* ordered W0.75Mo0.25SeTe in Pmm2, orthorhombic: r2SCAN+rVV10 directionally averaged hole effective mass (harmonic mean) 1.179 mₑ